First-principles data

NaCu2VO4 in I-42m was studied in r²SCAN+U+rVV10, where its ρ_calc equals 4.53 g/cm³ and its energy above the lowest-energy combination of other phases equals 33 meV per atom.
Within r²SCANh, K2Ga2Te3 in R32, #155 is found to have a total magnetic moment per atom of 0.00 μ_B/atom.
Within DFT-r2SCAN, Mg4In2O6(O2) in P1, #1 is found to have a total magnetic moment per atom of 0.00 μ_B/atom.
Within r²SCAN+U, BeMnO2 in P4_12_12, #92 is found to have a shear modulus μ of 59 GPa and a Young modulus of 156 GPa.
Within r²SCAN+U, NiPtGeO5 in Cc, #9 is found to have a ρ_calc of 8.22 g/cm³ and an energy above the lowest-energy combination of other phases of 96 meV per atom.
CuGe12Si16P3 in P1, #1 was studied in DFT-r2SCAN, where its average volume per atom equals 20.7 Å3/atom.
FeTiSnO6 in P2_1/c, #14 was studied in r²SCAN+U+rVV10, where its E_f equals -2.16 eV atom⁻¹.
HfNbFe3Al in R3m, #160 (double counting: fixed, bands: r2scan, kelvin: 600) was studied in r²SCAN+DMFT at 600 K with a fixed double counting, paramagnetic, where its energy gap from paramagnetic DMFT equals 0.0 eV.